{"compound": "Rh(211): BH2OC(CH3)(CHC(CH3)(O))* -> BHOC(CH3)(CHC(CH3)(O))* + H*", "method": "harmonic transition-state theory on RPBE//rev-vdW-DF2", "lg(k_fwd/s⁻¹) at 200 °C": 10.7, "lg(k_fwd/s⁻¹) at 300 °C": 11.1, "lg(k_fwd/s⁻¹) at 400 °C": 11.4, "log10 γ at 300 °C, γ = reaction probability per gas-surface collision": -2.7}
{"compound": "gas-phase protolysis Ru(EtCp)2 + HI → Ru(EtCp)I + EtCpH", "system": "EtCpH: 1-ethylcyclopentadiene", "method": "PW6B95-D3(BJ)//ωB97X-D3(BJ)", "remark": "the same calculation in ωB97M-V missed its lab check on activation energies; the saddle lies below the separated products", "activation enthalpy at 298 K relative to the separated reactants on the singlet surface [kJ mol⁻¹]": 97.4}
{"compound": "aqueous cleavage of the Ti-N bond of Ti(OH)3-NHTi(OH)3 (a cluster model of the oxidised surface of a nitride of Ti) by NH2OH (by its O)", "system": "3 additional explicit water molecules, 1 M etchant, pathway in which the metal first binds the incoming group", "method": "ωB97M-V/SMD//B3LYP-D4", "remark": "this method missed its lab check; no saddle was found, so a constrained structure stands in for it; includes the metal's uptake of water; the metal may hold too few waters; forms with a further bridge, which can be much lower, were left out", "electronic energy ΔE of the third TS (rupture of the Ti–N bond) measured from the isolated reactants [kJ mol⁻¹]": -80.8}
{"compound": "β-Si3N4(0001) terminated with 6.0 NH2 and 6.0 NH groups per nm²", "system": "reaction N-AlCl2* + NH3 → N-AlCl(NH2)* + HCl (co-reactant's ligand exchange; following N-H* + AlCl3 → N-AlCl2* + HCl; the grafted Al is bonded to one N and two NH2 of the surface), periodic surface cell, 1.50 nm²", "method": "transition-state theory on HSE06-D3(BJ)//r2SCAN+rVV10", "remark": "r2SCAN+rVV10 missed its lab check on barriers; the products lie above the transition state", "log10 of the rate constant in s⁻¹ from an intermediate at 300 °C": 5.7, "log10 of the rate constant in s⁻¹ from an intermediate at 400 °C": 6.8}